Computed values

Al2 Se1 Te1 Zr2 (P4mm, No. 99); DFT-HSE06; density of states within about 0.2 eV of the Fermi level 0.496 states/eV per atom